Calculated properties

Formula  Symmetry  Method  net spin moment [μ_B/atom]
monoclinic thallium hafnium sulfide (Tl₂HfS₃)  C2/m, monoclinic  DFT (r2SCAN)  0.00